DFT results

GaN (gallium nitride) (space group P6_3mc), Ga vacancy at the perfect basal screw dislocation, Burgers vector 1/3⟨11-20⟩, line along ⟨11-20⟩, core structure: shuffle set, in the middle of a six-membered ring, one defect per 12.7 Å of line by DFT (r2SCAN) (remark: not checked against measurements) -> ε(+3/+2) − E_VBM,bulk at the core 0.49 eV, ε(+2/0) − E_VBM,bulk at the core 0.57 eV, ε(0/-1) − E_VBM,bulk at the core 1.39 eV, ε(-1/-2) − E_VBM,bulk at the core 1.78 eV, ε(-2/-3) − E_VBM,bulk at the core 2.05 eV, (+3/0) transition level above the bulk valence band maximum for the defect in bulk material 0.08 eV